Calculated properties

HSE06 hybrid DFT gives LaNa2S4Y (P2/m) a calculated minimum direct band gap of 3.33 eV and a calculated electronic band gap Eg with SOC included of 3.26 eV.

HSE06 hybrid DFT predicts that Gd5As2O10Br (C2/m) has a calculated minimum direct band gap of 4.30 eV.